DFT results

Within PBEsol, SnRu$_{3}$Zr$_{2}$ [P$\bar{3}$m1, no. 164] (remark: without LO-TO splitting) is found to have an ω$_{max}$(Γ) of 219 1/cm.
Within PBEsol, lutetium oxyselenide [P$\bar{3}$m1, no. 164] (remark: without LO-TO splitting) is found to have an ω$_{max}$(Γ) of 474 1/cm.